First-principles data

clean TiN(100), surface Ti atom (bonded to 5 N, and to Si of the adsorbate; level with the adsorbate-free surface's top heavy atom) beside intact adsorbed SiH3, coverage 0.86 × 10¹⁴ cm⁻² by r2SCAN ΔSCF on r2SCAN+rVV10 geometries (remark: its lab check passed, but had no case like this) => Ti 2p3/2 binding energy shift relative to the substrate peak 0.13 eV, initial-state component of the Ti 2p3/2 binding energy shift with respect to the substrate line 0.13 eV, final-state contribution to the Ti 2p3/2 core-level shift relative to the substrate peak 0.00 eV